Calculated properties

Within r2SCAN+rVV10, orthorhombic Cs4CoO2Te (Immm, orthorhombic) is found to have an atomic volume of 47 Å³/atom.